Computed values

We ran hybrid DFT (HSE06) on intermetallic V2WIn (space group P4/mmm, #123) and found that its volume is 15.8 Å³/atom. We ran DFT (r2SCAN) on lanthanum gallium aluminum germanide (La2GaAl2Ge) (space group P-6m2, #187) and found that its resistivity times mean free path, ρλ (along c) is 26.05 10⁻¹⁶ Ω m². When SrCaO2 (space group I41/amd) (+3% uniaxial strain along [110]) is calculated with DFT (PBEsol), the energy relative to the unstrained cell is 6.481 meV/atom and the uniaxial stress, positive in tension is 4.505 GPa. We ran DFT (PBEsol) on intermetallic Au2CdZn (space group P4/mmm, #123) and found that its formation energy is -0.21 eV/atom. We ran DFT (PBEsol) on intermetallic Mo5Pt (space group Cmmm, #65) and found that its density of states within about 0.2 eV of the Fermi level is 0.972 states/eV per atom, its shear modulus (Hill average) is 79.32 GPa, its Young's modulus (Hill average) is 217.4 GPa, its Poisson's ratio (Hill average) is 0.371, its longitudinal speed of sound in a polycrystal is 5.624 km/s and its transverse speed of sound in a polycrystal is 2.549 km/s. When indium gallium nitride (InGa2N3) (space group Imm2, #44) is calculated with AM05, the theoretical band gap is 0.76 eV. When Cd3Al3Sb3SO2 (space group Cm) is calculated with DFT (PBEsol), the lowest optical phonon at the zone centre (negative if imaginary) is 46.90 cm⁻¹. When hafnium molybdenum silicide (HfMoSi) (space group Ima2, #46) is calculated with revTPSS, the volume is 16.1 Å³/atom. We ran DFT (r2SCAN) on intermetallic RuCu3 (space group I4/mmm, #139) and found that its resistivity from phonons at 300 K (in the basal plane) is 29.61 μΩ cm, its resistivity from phonons at 300 K (along c) is 20.87 μΩ cm, its electron-phonon coupling constant λ is 0.202 and its electrons' mean free path at 300 K is 5.258 nm. When HfTiO4 (space group I41md) is calculated with DD-PBE0+SOC, the theoretical smallest direct gap is 4.317 eV. When MgHg5Se4Te2 (space group P3m1, #156) (+1% isotropic strain within the (0001) plane) is calculated with LC-ωPBE, the theoretical smallest direct gap is 4.181 eV, the energy relative to the unstrained cell is 1.840 meV/atom and the mean in-plane stress, positive in tension is 1.011 GPa. We ran MACE-MPA-0 (machine-learned potential) on SnZrSi2O7 (space group C2, #5) (remark: without LO-TO splitting) and found that its highest zone-center phonon frequency is 976 cm-1.